amorphous H38N32Si30 at 2.031 g/cm³ by r²SCAN+rVV10 (remark: a learned potential made the glass) → Young's modulus 78.409 GPa, mean bond length 1.741 Å, formation energy -0.634 eV/atom, pressure 0.071 GPa
non-crystalline C58H30Si12 (2.226 g/cm3) by r²SCAN+rVV10 (remark: a learned potential made the glass) → Young's modulus 168.001 GPa, mean coordination 3.512, mean bond length 1.647 Å, formation energy 0.254 eV/atom, pressure 6.722 GPa
amorphous Si80N20 at 2.373 g/cm³ by r²SCAN+rVV10 (remark: a learned potential made the glass) → Young's modulus 128.988 GPa, mean bond length 2.182 Å, formation energy -0.114 eV/atom, pressure -2.372 GPa
non-crystalline C23N31Si46 (2.801 g/cm3) by r²SCAN+rVV10 (remark: a learned potential made the glass) → Young's modulus 260.878 GPa, mean bond length 1.845 Å, formation energy -0.468 eV/atom, pressure -9.916 GPa
non-crystalline N38Si62 (2.821 g/cm3) by r²SCAN+rVV10 (remark: a learned potential made the glass) → Young's modulus 192.055 GPa, mean coordination 3.650, mean bond length 1.971 Å, formation energy -0.562 eV/atom, pressure 1.534 GPa
non-crystalline C35N31Si34 (2.934 g/cm3) by r²SCAN+rVV10 (remark: a learned potential made the glass) → Young's modulus 273.495 GPa, mean coordination 3.479, mean bond length 1.720 Å, formation energy -0.334 eV/atom, pressure 0.214 GPa
non-crystalline H26Si74 (1.986 g/cm3) by r²SCAN+rVV10 (remark: a learned potential made the glass) → Young's modulus 73.864 GPa, mean coordination 3.995, mean bond length 2.352 Å, formation energy 0.208 eV/atom, pressure 0.245 GPa
non-crystalline B36H29N7Si28 (1.835 g/cm3) by r²SCAN+rVV10 (remark: a learned potential made the glass) → Young's modulus 73.556 GPa, mean coordination 4.720, mean bond length 1.935 Å, formation energy -0.007 eV/atom, pressure -0.032 GPa
non-crystalline C71B29 (2.765 g/cm3) by r²SCAN+rVV10 (remark: a learned potential made the glass) → Young's modulus 457.274 GPa, mean coordination 3.823, mean bond length 1.570 Å, formation energy 0.497 eV/atom, pressure 8.630 GPa
amorphous C63H37 at 2.652 g/cm³ by r²SCAN+rVV10 (remark: a learned potential made the glass) → Young's modulus 484.805 GPa, mean coordination 3.781, mean bond length 1.499 Å, formation energy 0.302 eV/atom, pressure 32.818 GPa
non-crystalline C14Si86 (2.431 g/cm3) by r²SCAN+rVV10 (remark: a learned potential made the glass) → Young's modulus 133.357 GPa, mean bond length 2.244 Å, formation energy 0.278 eV/atom, pressure -1.637 GPa
non-crystalline N24Si76 (2.615 g/cm3) by r²SCAN+rVV10 (remark: a learned potential made the glass) → Young's modulus 152.523 GPa, mean coordination 3.757, mean bond length 2.114 Å, formation energy -0.219 eV/atom, pressure 2.133 GPa
amorphous B34Si29N21H16 at 2.310 g/cm³ by r²SCAN+rVV10 (remark: a learned potential made the glass) → Young's modulus 151.222 GPa, mean coordination 4.026, mean bond length 1.850 Å, formation energy -0.250 eV/atom, pressure 2.493 GPa
non-crystalline B44H30Si26 (1.751 g/cm3) by r²SCAN+rVV10 (remark: a learned potential made the glass) → Young's modulus 69.712 GPa, mean coordination 5.205, mean bond length 1.948 Å, formation energy 0.108 eV/atom, pressure -0.462 GPa
non-crystalline Si71H20O9 (2.176 g/cm3) by r²SCAN+rVV10 (remark: a learned potential made the glass) → Young's modulus 89.799 GPa, mean coordination 3.769, mean bond length 2.258 Å, formation energy -0.174 eV/atom, pressure 1.673 GPa
amorphous H40C35Si25 at 1.999 g/cm³ by r²SCAN+rVV10 (remark: a learned potential made the glass) → Young's modulus 115.130 GPa, mean bond length 1.879 Å, formation energy -0.051 eV/atom, pressure -1.174 GPa
amorphous C50Si50 at 2.513 g/cm³ by r²SCAN+rVV10 (remark: a learned potential made the glass) → Young's modulus 218.771 GPa, mean bond length 1.946 Å, formation energy 0.271 eV/atom, pressure -13.486 GPa
non-crystalline Si73C11H11O5 (2.249 g/cm3) by r²SCAN+rVV10 (remark: a learned potential made the glass) → Young's modulus 109.084 GPa, mean bond length 2.223 Å, formation energy 0.033 eV/atom, pressure -1.594 GPa
non-crystalline B56H44 (1.771 g/cm3) by r²SCAN+rVV10 (remark: a learned potential made the glass) → Young's modulus 143.294 GPa, mean coordination 6.262, mean bond length 1.763 Å, formation energy 0.060 eV/atom, pressure 14.094 GPa
non-crystalline C13H20N18Si49 (1.963 g/cm3) by r²SCAN+rVV10 (remark: a learned potential made the glass) → Young's modulus 85.530 GPa, mean bond length 1.966 Å, formation energy -0.161 eV/atom, pressure -3.572 GPa
non-crystalline H11N26Si63 (2.630 g/cm3) by r²SCAN+rVV10 (remark: a learned potential made the glass) → Young's modulus 149.929 GPa, mean coordination 3.727, mean bond length 2.048 Å, formation energy -0.299 eV/atom, pressure 3.886 GPa
non-crystalline C65H35 (1.858 g/cm3) by r²SCAN+rVV10 (remark: a learned potential made the glass) → Young's modulus 127.515 GPa, mean coordination 3.267, mean bond length 1.447 Å, formation energy 0.223 eV/atom, pressure 4.120 GPa
non-crystalline B48N19Si33 (2.093 g/cm3) by r²SCAN+rVV10 (remark: a learned potential made the glass) → Young's modulus 139.203 GPa, mean coordination 4.088, mean bond length 1.892 Å, formation energy -0.066 eV/atom, pressure -4.197 GPa
non-crystalline C63H22N7Si8 (1.987 g/cm3) by r²SCAN+rVV10 (remark: a learned potential made the glass) → Young's modulus 134.186 GPa, mean coordination 3.179, mean bond length 1.532 Å, formation energy 0.174 eV/atom, pressure 0.817 GPa